Simulation summary

According to PET-OMat-S (machine-learned potential), InAgGeSe4 (I-4) has a volume of 28 Å^3/atom.